At the r2SCAN meta-GGA level, triclinic YNbO3 [P1] shows a computed bandgap of 1.78 eV.
At the r2SCAN meta-GGA level, rhombohedral Sc3NbN4 [R-3m] shows a computed bandgap of 0.00 eV.
According to HSE06 hybrid DFT, monoclinic KAgFe2S4 [Pc] has a computed bandgap of 1.99 eV.
At the HSE06 hybrid DFT level, triclinic Cu15O12(AsO4)2 [P1] shows a computed bandgap of 1.87 eV.
At the GGA-PBEsol level, hexagonal RhB shows a computed bandgap of 0.00 eV.
According to HSE06 hybrid DFT, cubic Pd3Sc2S6 [Im-3m] has a computed bandgap of 2.50 eV.
At the HSE06 hybrid DFT level, rhombohedral Cs8Pb7ZnO12 [R3] shows a computed bandgap of 2.69 eV.
At the HSE06 hybrid DFT level, rhombohedral Cs2HgP [R-3m] shows a computed bandgap of 1.71 eV.
According to HSE06 hybrid DFT, orthorhombic Cu2In2O5 [Pna21] has a computed bandgap of 2.46 eV.
At the r²SCAN+rVV10 level, orthorhombic Zr2OSe3 [Pnma] shows a computed bandgap of 1.00 eV.
According to r2SCAN meta-GGA, tetragonal La4CuMn3P3O4Te [P4/nmm] has a computed bandgap of 0.52 eV.
At the r2SCAN meta-GGA level, tetragonal CaCo2O4 [P4122] shows a computed bandgap of 1.76 eV.
At the r2SCAN meta-GGA level, orthorhombic AuF [Cmcm] shows a computed bandgap of 0.00 eV.
According to r2SCAN meta-GGA, SrPtAs2O5 [Cmc21] has a computed bandgap of 2.89 eV.
At the GGA-PBEsol level, TiN shows a computed bandgap of 0.00 eV. In the lab, it shows a band gap of 0 eV (rock-salt (B1), a metal, no gap).
At the GW (G0W0 from r²SCAN) level, Si5O(PO4)6 [R-3] (start: r²SCAN) shows a computed bandgap of 9.77 eV.
At the HSE06 hybrid DFT level, rhombohedral Bi2CuGaO6 [R3] shows a computed bandgap of 1.46 eV.
At the r2SCAN meta-GGA level, orthorhombic VMo2N3 [Pmn21] shows a computed bandgap of 0.00 eV.
According to r2SCAN meta-GGA, orthorhombic YInN2 [Pnma] has a computed bandgap of 1.58 eV.
According to HSE06 hybrid DFT, orthorhombic CoZn2In [Pmmn] has a computed bandgap of 0.00 eV.
According to r2SCAN meta-GGA, LiO2 [Cccm] has a computed bandgap of 0.73 eV.
According to r²SCAN+rVV10, orthorhombic AgCuPtS2 [Cmc21] has a computed bandgap of 0.58 eV.
At the r2SCAN meta-GGA level, Hf3IrC2 [Cmcm] shows a computed bandgap of 0.00 eV.
According to r²SCAN+U, Ca2NiMoO6 [C2/m] has a computed bandgap of 2.46 eV.